r²SCAN+rVV10 gives tetragonal SnO2(100) with a cubic CsH(100) overlayer a work of separation per unit area of 0.414 J m-2, a shortest interatomic distance across the interface of 3.17 Å and an interface dipole Δ of -2.48 eV.
r²SCAN+rVV10 predicts that rhombohedral CuInO2(01-12) with a cubic RbCaF3(110) overlayer has a work of separation per unit area of 1.01 J m-2, a shortest interatomic distance across the interface of 2.15 Å and an interface dipole Δ of -0.479 eV.
r²SCAN+rVV10 gives orthorhombic Ca2Si(011) with a tetragonal Cu2HgGeS4(110) overlayer a work of separation per unit area of 2.11 J m-2, a shortest interatomic distance across the interface of 2.27 Å and an interface dipole Δ of 2.91 eV.
r²SCAN+rVV10 gives tetragonal Ga2AsP(100) [zincblende (110)] with a cubic ThN(111) overlayer, coincidence cell 4 (remark: this method failed a lab check: work of separation) a work of separation per unit area of 2.39 J m-2.